First-principles data

We ran HSE06 on complex of one oxygen vacancy and 2 fluorine atoms near the m-HfO₂(001)/a-SiO₂ interface (within monoclinic HfO₂, 5.9 Å away from interface no. 1) (remark: one site in one model; its depth differs with its charge; not checked against measurements) and found that its binding energy (positive if bound) relative to 2 free F atoms (Fermi level at mid-gap of monoclinic HfO2) is 9.45 eV and its binding energy (positive if bound) relative to 2 free F atoms (Fermi level at the CBM of monoclinic HfO2) is 11.12 eV.